First-principles data

Compound & Theory & Remark & Result \\
\hline
F adatom on free-standing monolayer 2H-WTe$_{2}$ & rev-vdW-DF2 & a carrier spreads over the cell; its spin or shape changed in this method; not checked against measurements & neutral defect formation energy referenced to F$_{2}$ gas -1.43 eV \\
adsorbed aluminum atom on a freestanding β-Sb monolayer & rev-vdW-DF2 & depends on the cell's size; its spin or shape changed in this method; not checked against measurements & formation energy for charge state q = 0, with μ_Al from face-centered cubic Al 1.22 eV \\
Bi on Mo's site in free-standing monolayer 2H-MoSe2 & r2SCAN+rVV10 & a lower bound, as the guest's own compounds aren't counted; not checked against measurements & zero-charge defect formation energy, molybdenum-rich growth conditions, solid Bi as reference phase 5.17 eV; zero-charge defect formation energy, selenium-rich growth conditions, solid Bi as reference phase 3.12 eV \\
(Ni_MoV_S) pair in suspended monolayer 2H-MoS$_{2}$ & r2SCAN+rVV10 & a lower bound, as the guest's own compounds aren't counted; not checked against measurements & E$_{form}$ of the neutral defect, Mo-rich, Ni reference: fcc bulk 4.18 eV; E$_{form}$ of the neutral defect, S-rich, Ni reference: fcc bulk 2.79 eV \\
vanadium on Mo's site in free-standing monolayer MoSi2N4 & r2SCAN+rVV10 & not checked against measurements & ΔH$_{f}$ of the neutral defect from bcc V and bcc Mo -0.08 eV \\
substitutional P at the S site in a freestanding 2H-WS$_{2}$ monolayer under a tensile biaxial strain of 4% & r2SCAN+rVV10 & a lower bound, as the guest's own compounds aren't counted; not checked against measurements & E$_{form}$ (neutral), W-rich, P from black P 0.54 eV; E$_{form}$ (neutral), S-rich, P from black P 1.74 eV \\
substitutional F at the Se site in a freestanding 2H-WSe$_{2}$ monolayer under a tensile biaxial strain of 2% & rev-vdW-DF2 & not checked against measurements & uncharged-defect formation energy (μ from F$_{2}$ gas and solid Se) -0.28 eV \\
S-for-Te substitution in a freestanding monolayer of GaTe & HSE06 & a lower bound, as the guest's own compounds aren't counted; not checked against measurements & formation energy E$_{f}$ of the neutral defect in the Ga-rich limit, relative to alpha-S -1.35 eV; formation energy E$_{f}$ of the neutral defect in the Te-rich limit, relative to alpha-S -0.42 eV \\